Simulation summary

G0W0@ωB97X-D3(BJ)//ωB97X-D3(BJ) predicts that gaseous Co(CO)2(NO)(PMe3) (name: dicarbonyl(nitrosyl)(trimethylphosphine)cobalt) (remark: not checked against measurements; spin-contaminated) has a binding energy of occupied level 31 (counted from the highest, with levels of like energy grouped) of 20.2 eV, a binding energy of occupied level 32 (counted from the highest, with levels of like energy grouped) of 21.7 eV, a binding energy of occupied level 33 (counted from the highest, with levels of like energy grouped) of 23.0 eV, a binding energy of occupied level 34 (counted from the highest, with levels of like energy grouped) of 24.9 eV, a binding energy of occupied level 35 (counted from the highest, with levels of like energy grouped) of 34.4 eV and a binding energy of occupied level 36 (counted from the highest, with levels of like energy grouped) of 35.3 eV. G0W0@ωB97X-D3(BJ)//ωB97X-D3(BJ) gives gaseous Ni(MeCp)F (name: fluoro(methylcyclopentadienyl)nickel) (remark: not checked against measurements) a binding energy of occupied level 31 (counted from the highest, with levels of like energy grouped) of 33.6 eV.